rigid-ion Morse (force field) run on ordered Ge0.25Si0.75O2 in P3 finished: volume = 17.6 Å³ per atom
HSE06@PBE run on 10H-zinc sulphide, +1.6% biaxial strain in the (10-10) plane, other dimensions held finished: calculated smallest direct gap = 3.202 eV [measured: unstrained ZnS (sphalerite, F-43m): band gap = 3.6 eV]
r2SCAN run on cinnabar mercuric telluride, +2.25% biaxial strain in the (0001) plane finished: lowest optical phonon at the zone centre (negative if imaginary) = 22.53 cm⁻¹
HSE06@PBE run on Cl1 In2 Sb1 in Pmn21, +2% uniaxial strain along [010] finished: calculated band gap = 0.50 eV
PBEsol run on N2 O3 Zr3 in Cmc21, -2% biaxial strain in the (100) plane finished: energy relative to the unstrained cell = 10.75 meV/atom, mean in-plane stress, positive in tension = -5.996 GPa
vdW-DF-cx run on TaNb3C2N2 in I4/mmm, -1.5% biaxial strain in the (001) plane, other dimensions held finished: calculated band gap = 0.00 eV
PBEsol run on Ga3 N6 Sc2 Y1 in C2 finished: mean electron effective mass = 0.46 electron masses
SevenNet-0 (machine-learned potential) run on rutile SnO2 in P42/mnm, +1% biaxial strain in the (110) plane finished: energy relative to the unstrained cell = 3.365 meV/atom, mean in-plane stress, positive in tension = 4.192 GPa
PBEsol0 run on Ba3 In2 O6 in I4/mmm, -1.6% biaxial strain in the (100) plane finished: calculated smallest direct gap = 3.418 eV
PBE+D3(BJ) run on O3 Se3 W2 in Cmm2, at 0.5 GPa finished: volume = 24.4 Å³ per atom
PBEsol run on TiSiO4 in C2 finished: mean electron effective mass = 2.12 electron masses
PBE run on N4 Si2 Zr1 in I-42d finished: formation energy = -1.05 eV per atom
GFN1-xTB (tight binding) run on Ti4AlN3 in P63/mmc, -2% biaxial strain in the (0001) plane finished: energy relative to the unstrained cell = 9.842 meV/atom, mean in-plane stress, positive in tension = -8.031 GPa
HSE06@PBE run on As1 Ga6 P5 in P3m1, +1% biaxial strain in the (0001) plane finished: calculated band gap = 1.51 eV
PBE run on ordered CdTe0.75Se0.25, two-dimensional (2D) nanosheet finished: work function = 4.76 eV
SCAN run on Pt3 S1 Se4 Te1, two-dimensional (2D) nanosheet, -0.8% uniaxial strain along a shortest lattice vector finished: calculated smallest direct gap = 1.290 eV